Computed values

Within DFT (PBEsol), the band of the bend of OH bonded to two Hf (mixed with the Hf-O stretch of OH bonded to two Hf; the 3rd highest in wavenumber of 3 such; one mode per cell) at the reacting site after the step O-H* + O-MoO2Cl* → (O)2MoO2* + HCl (earlier: MoO2Cl2 binds at O-H and loses Cl as HCl) on hydroxylated m-HfO2(001) with 7.6 bridging OH/nm² (lateral cell size 1.1 nm²) (remark: such values missed their lab check in r2SCAN+rVV10; the product may have lower forms; less sure, as it couples to atoms that were held) is found to have an ω_harm of 477 1/cm.
A loss peak (mostly the bend of OH bonded to Si) in the infrared difference spectrum (after less before, reacting groups only, field normal to the surface, 20 cm-1 line width) of the step O-H* + (O)2Hf(C5H5)(NMe2)* → (O)3Hf(C5H5)* + HNMe2 (earlier: HfCp(NMe2)3 binds at O-H and loses NMe2 as HNMe2, then the grafted group loses NMe2 as HNMe2 to another O-H) on amorphous SiO2 with 4.1 OH per nm² (1.5 nm² cell) was studied in r2SCAN+rVV10 (remark: such values missed their lab check in r2SCAN+rVV10; one small patch, and a learned potential made the glass; the product may have lower forms), where its ω_harm equals 1141 1/cm.
Within r2SCAN+rVV10, the band of the symmetric Mo-F stretch of F bonded to Mo (mixed with the motion of the slab's own bonds; one mode per cell) at the reacting site after the step N-H* + MoF6 → N-MoF5* + HF on β-Si3N4(0001) with 6.0 NH2/nm² and 6.0 NH/nm² (lateral cell size 1.5 nm²) (remark: such values missed their lab check in r2SCAN+rVV10; other bonds also changed, which the equation doesn't show; the product may have lower forms; less sure, as it couples to atoms that were held) is found to have an ω_harm of 648 1/cm.
The band of the bend of SiH bonded to three Si (6 modes per cell) at the reacting site after the step Si-H* + Hf(OMe)4 → Si-Hf(OMe)3* + MeOH on hydrogen-terminated silicon (100)-(2×1) with one hydrogen atom at each end of every dimer (lateral cell size 1.2 nm²) was studied in r2SCAN+rVV10 (remark: the product may have lower forms), where its intensity-weighted mean harmonic frequency equals 623 1/cm and its harmonic band position after H → D exchange equals 461 1/cm.
The band of the symmetric stretch of H bonded to Mo and Si (mixed with the antisymmetric stretch of H bonded to Mo and Si; 2 modes per cell) at the reacting site before the step Cl* + SiH3* → SiH3Cl (earlier: SiH3Cl dissociates at its bond to Cl) on pristine Mo(110) (lateral cell size 1.1 nm²) was studied in rev-vdW-DF2 (remark: such values missed their lab check in r2SCAN+rVV10), where its intensity-weighted mean harmonic frequency equals 1479 1/cm.